DFT results

crystal	symmetry	theory	net moment [μB/atom]
K2FeO3	P21/c	r2SCAN+U	0.00
iron protactinium oxide FePa₂O₆	Immm	r2SCAN+U	0.00
neptunium boride NpB₆	Pm3̄m	GGA-PBE	0.00
cesium beryllium cobalt selenide Cs₂BeCo₂Se₄	P4₂/nnm	r²SCAN	0.00
Ta6OsC3	P63/mmc	GGA-PBE	0.00
LaYO2I2	Pmma	HSE06+D3	0.00
Cs4Cu3O4	I-4	r2SCAN+rVV10	0.00
Ba₂YBSe₅	P1̄	r2SCAN+rVV10	0.00